Calculated properties

[HSE06 hybrid DFT] Si DB backed by three O atoms near the Si(110)/SiO2 interface, 4.3 Å into the amorphous SiO2 from interface 2, total charge 0, reaction: Si-H + H′2 → Si-H′ + HH′ (remark: one path at one site in one model; a doubtful saddle; an unconfirmed saddle; this method missed its lab check): energy of the transition state relative to the neutral passivated site alone and H2 in the gas = 2.73 eV
[r2SCAN meta-GGA] threefold-coordinated N with a dangling bond (bonded to two Si and one Ga) near Si3N4/Al0.25Ga0.75N interfaces on polar Al0.25Ga0.75N faces, 1.4 Å into the amorphous Si3N4 from interface 1, the metal face, (0001), of Al0.25Ga0.75N against Si3N4, total charge 0, reaction: N-H + H′2 → N-H′ + HH′ (remark: one path at one site in one model; more than one step, with one saddle converged; not checked against measurements): energy of the transition state relative to the neutral passivated site alone and H2 in the gas = 2.11 eV
[HSE06+D3(BJ)] an O dangling bond (backed by three Hf) near the interface of amorphous HfO2 on monolayer WS2, 1.8 Å into the amorphous HfO2 from interface 1, total charge 0, reaction: O-H + H′2 → O-H′ + HH′ (remark: one path at one site in one model; an end point may not be fully relaxed; more than one step, with one saddle converged; not checked against measurements): energy of the transition state relative to the neutral passivated site alone and H2 in the gas = 0.99 eV